{"compound": "pristine Cu₂O(111)", "system": "ordered monolayer of the carboxylic acid C12H24O2 (R-COOH → RCOO* + H*, R = undecyl, H* on a surface anion), 4.84 molecules per square nanometre, with 3 in the computational cell", "method": "r2SCAN+rVV10 on rev-vdW-DF2 geometries", "remark": "not checked against measurements; a non-stoichiometric surface may be more stable; not every molecule is bonded to the surface; protons moved, so the layer isn't quite the equation's product; includes a rearrangement of the surface", "monolayer formation energy per molecule from the uncoated substrate and the vapor (negative values favorable) [eV]": -2.22}
{"compound": "clean molybdenum (110) surface", "system": "ordered monolayer of the phosphonic acid C12H11O3P (R-PO(OH)2 → RPO3H* + ½ H2, R = biphenyl-4-yl), 4.09 molecules per square nanometre, with 2 in the computational cell", "method": "rev-vdW-DF2", "remark": "not checked against measurements", "monolayer formation energy per molecule from the uncoated substrate and the vapor (negative values favorable) [eV]": -3.36, "reaction energy per unit area relative to the uncoated surface and gas-phase molecules (negative = favorable) [eV/nm²]": -13.7, "work function of the bare surface [eV]": 4.84}